First-principles data

VASP (PBEsol with hybrid band edges) run on germanium (dopant: gallium, concentration: 10^19.7 atoms/cm³, growth temperature: 700 °C) (remark: an upper limit) finished: log10 of the compensating charge density in cm⁻³ = 12